Computed values

1. trigonal AlMo₂ (space group P3̄m1, no. 164): RPBE (remark: −1.66 eV on another face) RPBE ΔE_ads(*N) -1.10 eV
2. orthorhombic Cu₂BaTe₂ (space group Pnma, no. 62): r²SCANh ΔHf -0.9 eV per atom
3. tetragonal AlNi₆Mn (space group P4/mmm, no. 123): r2SCAN rigidity modulus 97 GPa, tensile modulus 249 GPa
4. cubic MgCa₃O₄ (space group Pm3̄m, no. 221): r2SCAN bulk modulus B 125 GPa
5. triclinic Zr₁₅GeO₃₂ (space group P1, no. 1): PBEsol bulk modulus B 214 GPa
6. cristobalite-type BAsO₄: r2SCAN self-trapped hole level depth 2.34 eV, EST (hole) 0.912 eV
7. V6MnGa (space group Pm-3): r2SCAN formation energy of the most stable exchange antisite pair 0.06 eV
8. triclinic Ge₃Si₁₃ (space group P1, no. 1), start: r²SCAN: GW (G₀W₀@r²SCAN) theoretical E_gap 1.2 eV
9. orthorhombic VCdLiO₄ (space group Cmcm, no. 63): HSE06 theoretical E_gap 4.5 eV
10. tetragonal Ru₄MnSr₁₀O₂₀ (space group I4/m, no. 87): r2SCAN theoretical E_gap 0.0 eV
11. Mg7Hg2 (space group P-3m1), (11-20) surface: r2SCAN (remark: on (11−20), O nearest to Mg, H to Hg) H₂O dissociation barrier relative to the adsorbed molecule at the r2SCAN level 0.35 eV, DFT-r2SCAN transition-state energy for bond cleavage in H₂O -0.301 eV
12. hexagonal SnZr₅Sb₃(101̄1) (space group P6₃/mcm, no. 193): r2SCAN work function φ 3.8 eV
13. AgMgGaSe3 (space group Cm): HSE06 theoretical minimum direct energy gap 1.36 eV
14. defect zinc-blende Si₃P₄(100): r2SCAN E_vac − E_VBM 5.3 eV
15. Zr2RhCu (space group P21/m): r2SCAN ρ_calc 8.10 g/cm³, energy above the lowest-energy combination of other phases -12 meV/atom, cohesive energy per atom 5.71 eV per atom, DOS(EF) 0.55 per eV per atom
16. monoclinic TaAlO₄(001) (space group C2/m, no. 12): r2SCAN r²SCAN adsorption energy of CO -0.31 eV
17. tetragonal ZnCd₂MgSe₄ (space group I4̄, no. 82): DD-r²SCANH with spin-orbit coupling Eg^dir − Eg (DD-r2SCANH) 0.00 eV
18. wurtzite ZnO (space group P63mc), Co on Zn's site: the study of a defect in HSE06 (in r²SCAN's lattice) HSE06 donor ionization energy 1.54 eV, min(ET − EV, EC − ET) for the deepest defect level in HSE06 0.99 eV
19. cubic Mg₃NF₃ (space group Pm3̄m, no. 221): r2SCAN ρ_calc 3.21 g/cm³, energy above the lowest-energy combination of other phases -15 meV/atom, cohesive energy per atom 4.61 eV per atom [lab value: density = 3.18 g/cm³ (cubic, X-ray density, powder X-ray diffraction)]
20. cubic Bi₄Au₃La₃(310) (space group I4̄3d, no. 220): r2SCAN (remark: may be polar) surface energy σ 0.9 J/m^2
21. Ti4N5 (space group C2/m): r2SCAN cell volume per atom 10 Å³ per atom
22. CdHf2N3 (space group Pnma), (010) surface, slab: large: RPBE RPBE ΔE_ads(*O) -1.00 eV
23. Zr6ON5 (space group C2/m), neutral N vacancy, N-rich: r2SCAN defect formation enthalpy ΔHf 3.5 eV
24. Rb3AuSn4 (space group Pmmn): HSE06 theoretical minimum direct energy gap 1.21 eV, theoretical Eg^SOC 0.95 eV
25. rhombohedral BiSn₂Ga (space group R3m, no. 160): r²SCAN+rVV10 cell volume per atom 33 Å³ per atom
26. orthorhombic LiKO (space group Cmce, no. 64): r2SCAN ρ_calc 2.36 g/cm³, energy above the lowest-energy combination of other phases 10 meV/atom, cohesive energy per atom 3.32 eV per atom
27. DyMnOs (space group Cmcm): r2SCAN ρ_calc 12.65 g/cm³, energy above the lowest-energy combination of other phases -49 meV/atom, DOS(EF) 0.81 per eV per atom
28. rhombohedral W₄Ta₃La₇O₃₀ (space group R3, no. 146): r²SCAN+rVV10 cell volume per atom 13 Å³ per atom
29. tetragonal MoIn₂O₆ (space group P4₂/mnm, no. 136): r2SCAN ρ_calc 6.32 g/cm³, cohesive energy per atom 4.93 eV per atom
30. CrB-type YGe(010), sites: 1: RPA, on RPBE's structures oxygen adsorption energy in the random phase approximation -1.81 eV
31. orthorhombic Ti₂ZrPb₃O₉ (space group Pmm2, no. 25), Mn incorporated on the Zr sublattice (Mn_Zr): the study of a defect (r²SCAN, against HSE06's band edges) E_f(defect) at EF = (EV + EC)/2 for the most favorable chemical potentials 0.26 eV
32. triclinic AuTa₈Tm₇C₁₆ (space group P1̄, no. 2): r2SCAN rigidity modulus 138 GPa, tensile modulus 337 GPa